Computed values

With rev-vdW-DF2, we obtain for Mg_5 on the (101) surface of α-cristobalite SiO2 bearing 4.9 F atoms per nm² (non-reacted adsorption configuration) (remark: the same calculation in r2SCAN+rVV10 missed its lab check; the flat form may be barely stable, or a saddle; the flat form isn't level) a relative energy of the upright or heaped isomer with respect to the flat-lying isomer of -0.47 eV. With HSE06+D3(BJ)//r2SCAN+rVV10, we obtain for a Bi cluster of 4 atoms on the Si(111) surface, each top Si site bearing a single CH3 (non-reacted adsorption configuration) (remark: the same calculation in r2SCAN+rVV10 missed its lab check) a relative energy of the upright or heaped isomer with respect to the flat-lying isomer of -1.59 eV. With RPBE, we obtain for a 3-atom W cluster on TiN(111) terminated by a complete NH layer at the positions of the next N layer (non-reacted adsorption configuration) (remark: the same calculation in r2SCAN+rVV10 missed its lab check; rests on an intact structure that is metastable against reacting with the surface; an idealized termination) a relative energy of the upright or heaped isomer with respect to the flat-lying isomer of -0.57 eV. Calculations on a 6-atom Mg cluster on the bare InP(110) surface (non-reacted adsorption configuration) with HSE06+D3(BJ)//r2SCAN+rVV10 (remark: the same calculation in r2SCAN+rVV10 missed its lab check; a larger cell may hold a lower, longer shape; the flat form isn't level) yield a relative energy of the upright or heaped isomer with respect to the flat-lying isomer of 0.55 eV. With r2SCAN+rVV10, we obtain for a 6-atom tin cluster supported on β-Si3N4(10-10) bearing 4.5 NH2 and 4.5 NH per square nanometre (non-reacted adsorption configuration) (remark: this method missed its lab check; the flat form isn't level) a relative energy of the upright or heaped isomer with respect to the flat-lying isomer of -1.42 eV. With HSE06+D3(BJ)//r2SCAN+rVV10, we obtain for a 4-atom Zn cluster on monolayer WS2 (unreacted with the surface) (remark: the same calculation in r2SCAN+rVV10 missed its lab check) a relative energy of the upright or heaped isomer with respect to the flat-lying isomer of 0.00 eV.